Task: estimate the PBEsol + Kubo-Greenwood result for amorphous Ti60Si15N25 (melt-quenched, atoms at rest) (remark: the same calculation in r2SCAN missed its lab check on glasses; quenched so fast that a real film may be bonded otherwise; a learned potential made the glass).
Answer: ρ(T → 0) 213 uOhm cm

Q: What does transition-state theory on HSE06-D3(BJ)//r2SCAN+rVV10 give for the reaction GeH3SiH3(g) → GeH3* + SiH3* (dissociative adsorption; GeH3 goes to the Si adatom and SiH3 to the Si rest atom) at an adatom and the nearest rest atom (bare Si and bare Si) on clean Si(111)-(2×2) adatom reconstruction (cell cross-section 1.54 nm² parallel to the surface) (remark: r2SCAN+rVV10 missed its lab check on barriers)?
A: The lg(r/s⁻¹) per free surface site, gas → TS, 1 Torr, 400 °C is 1.9, the lg(r/s⁻¹) per free surface site, gas → TS, 1 Torr, 600 °C is 1.9, the lg(r/s⁻¹) per free surface site, gas → TS, 1 Torr, 800 °C is 1.9, the lg(r/s⁻¹) per free surface site, gas → TS, 1 Torr, 1000 °C is 2.0, the log k (base 10, s⁻¹) referenced to the adsorbed state, T = 400 °C is 8.1 and the log k (base 10, s⁻¹) referenced to the adsorbed state, T = 600 °C is 8.8.

Task: estimate the rev-vdW-DF2//r2SCAN+rVV10 result for the ligand transfer F* + SiCl3(CH3) → Cl* + SiFCl2(CH3), which hands Cl to a top Mg atom (originally bonded to 5 F) on MgF2(110) (1.58 nm² cell) (remark: r2SCAN+rVV10 missed its lab check on barriers).
Answer: energy barrier from the adsorbed state 0.80 eV, transition-state energy relative to the separated reactants 0.02 eV and reverse barrier from the adsorbed products 0.44 eV

Task: estimate the RPBE result for a 4-atom Zn cluster on Mo(110) (lowest form found, unreacted with the surface) (remark: the same calculation in r2SCAN+rVV10 missed its lab check).
Answer: energy per atom to break the cluster up completely into isolated adatoms on the surface 0.10 eV, ΔE for detaching one adatom to infinite separation on the surface 0.16 eV, energy per atom relative to the bulk metal -0.50 eV, Eb = (E_slab + n E_atom − E_cluster/slab)/n 1.24 eV and energy required to break up into separate 2- and 2-atom clusters on the surface 0.23 eV

Q: What does HSE give for substitutional Ti on the Hf site paired with substitutional N on the O site in HfO2 [Pca21] (charge 0, spin 1/2, on the O site with 3 Hf at a mean 2.10 Å, about C1 symmetry, nucleus: Hf with 6 O at 2.02 to 2.26 Å and 1 N at 2.26 Å, 2.26 Å from the atom with the most spin) (remark: hardly checked against measurements for such a metal; this charge is never the stable one; the electron may be partly the host's own; the isotropic part lacks core polarization)?
A: The ¹⁷⁷Hf HFC principal value Aii (lowest in magnitude) is -14.0 MHz, the ¹⁷⁷Hf principal hyperfine coupling constant (middle by magnitude) is -14.7 MHz and the ¹⁷⁷Hf A-tensor eigenvalue of largest magnitude is -15.8 MHz.

Task: estimate the LAK on r2SCAN geometries result for an O atom (bonded to 1 In and 2 Ga; 2.60 Å from the defect) at interstitial H (charge -1; as H on metal; nearest metals In at 1.8 Å, In at 2.1 Å, In at 3.1 Å, Ga at 3.3 Å and Ga at 3.3 Å) in indium gallium oxide (amorphous, 1 In per 1 Ga) (remark: such values missed their lab check; a learned potential made the glass; usually not the lowest form at this charge; includes a lasting rearrangement of the glass).
Answer: C_Q(¹⁷O) 5.03 MHz

Q: What does PBEsol at r2SCAN's lattice give for a vacancy on the Hf sublattice paired with substitutional Si on the Hf site in HfZrO4 [Pc] (polar orthorhombic phase, Hf and Zr in alternate (001) planes, charge -4, C1 symmetry, local vibrational mode: the 3rd highest of 3, mainly a stretch of O-Si) (remark: its lab check passed, but had no case like this; may lie within the host's longitudinal optical band)?
A: The harmonic wavenumber ν̃ is 802 cm^-1.

Task: estimate the ωB97M-V/SMD//B3LYP-D4 result for HF-induced splitting of Si(OH)3-N(CH3)SiH3 (SiCN model cluster) at its Si–N bond under aqueous conditions (3 additional explicit water molecules, 1 M etchant, associative mechanism) (remark: this method missed its lab check).
Answer: free energy of the pre-reaction complex with respect to the isolated reactants at 25 °C 24.6 kJ mol⁻¹, G_rel of the 1st TS (forming Si–F bond, 25 °C, zero at separated reactants) 36.5 kJ mol⁻¹, Gibbs free energy of the intermediate (adduct) relative to the separated reactants at 25 °C -20.3 kJ mol⁻¹, ΔG_TS2 relative to the free reactants (Si-N breaking, T = 25 °C) -10.0 kJ mol⁻¹ and relative free energy of the product complex (PC) at 25 °C, with the sum of the isolated reactants set to zero -38.9 kJ mol⁻¹

Q: What does r2SCAN-D4//ωB97X-D3(BJ) give for the initial complex [Al(N(CH3)2)3, Br] of the gas-phase abstraction channel giving Al(CH3NCH2)(N(CH3)2)2 + HBr (S = 1/2) (remark: not checked against measurements)?
A: The enthalpy relative to the separated reactants at 298 K is -243.4 kJ mol⁻¹.

Task: estimate the r2SCAN+rVV10//rev-vdW-DF2 result for the reaction Co(acac)2* → Co(CH3C(O)CHC(CH2)O)(acac)* + H* on Si-terminated CoSi2(111) precovered with 8.1 H per nm² (1.49 nm² cell, acac: acetylacetonate) (remark: the same calculation in rev-vdW-DF2 missed its lab check on clean surfaces' barriers; the layer has a lower arrangement that the search missed; may be bound too weakly, as this method favours another spin).
Answer: activation energy from the adsorbed reactant 0.66 eV, apparent activation energy relative to the gas-phase reactant -1.11 eV and ΔETS relative to the clean surface (gas-phase reference for both) 0.38 eV

Q: What does GGA-PBEsol give for V substituting for Zr at an ⟨a⟩-type edge dislocation on the prismatic plane in Zr [P63/mmc] (b = 1/3⟨11-20⟩, line direction [0001], slip plane (1-100), one defect per 10.2 Å of dislocation line) (remark: the same calculation in r2SCAN missed its lab check in other metals)?
A: The Eb to the dislocation, positive if attractive is 0.67 eV.

Task: estimate the HISS result for interstitial H in amorphous In-La-O with an In/La atomic ratio of 5/1 (remark: a learned potential made the glass; not checked against measurements; some of its traps are shallow in r2SCAN, and may ionise in a larger cell).
Answer: standard deviation over sites of the energy difference ΔE (hydroxyl adjacent to two trapped electrons minus hydride) at charge -1 0.34 eV

Task: estimate the r²SCAN result for a Ga atom (bonded to 4 O at 1.82 to 1.89 Å) (the highest in coupling of 4 such) in amorphous Ga2O3 (defect-free, quenched sample 8) (remark: such values missed their lab check; a learned potential made the glass).
Answer: ⁷¹Ga quadrupole coupling constant (C_Q) 18.5 MHz and quadrupolar asymmetry parameter ηQ 0.42

Q: What does LC-ωPBE-D3(BJ)/SMD//B3LYP-D4 give for Ti-N bond rupture in aqueous solution for the cluster Ti(OH)3-NHTi(OH)3 (model of the oxidized Ti nitride surface) attacked by HO2⁻ with its O-O bond left intact (+3 explicit H₂O, c(etchant) = 1 mol/L, metal first coordinates the entering group, alternative to the most favorable path found) (remark: this method missed its lab check; the metal has fewer neighbors than in many solids, so may react far more easily than its film; the metal may hold too few waters; ωB97M-V's barriers on metals are below measured ones; forms with a further bridge, which can be much lower, were left out)?
A: The Δ‡G at 25 °C (greatest increase from the reactants or any preceding local minimum) is 32.3 kJ mol⁻¹.

Task: estimate the r2SCAN ΔSCF result for a Ga interstitial paired with substitutional Cd on the Ga site in GaN (charge +2, atom: Cd with 5 N at 2.05 to 2.43 Å and 5 Ga at 2.40 to 2.62 Å, part of the defect) (remark: such values missed their lab check, which had only other elements).
Answer: Cd 3d core-level shift with respect to Cd_Ga in the -1 charge state 2.82 eV, Cd 3d BE shift due to initial-state effects, relative to the Cd-on-Ga defect at q = -1 2.99 eV and final-state screening term in ΔEB(Cd 3d) relative to Cd_Ga(q = -1) -0.17 eV

Task: estimate the r2SCAN+rVV10 result for a Si atom (bonded to 3 H and Si; 2.1 Å above the adsorbate-free surface's top heavy atom) of intact adsorbed Si2H6 on adsorbate-free β-Si3N4(0001) (areal coverage of 0.67 per square nanometer) (remark: the surface is metastable, as it has a lower form; at best metastable, as a reacted form is lower).
Answer: length of the shortest silicon–hydrogen bond 1.47 Å, length of the longest silicon–hydrogen bond 1.56 Å and bonded Si–Si distance 2.33 Å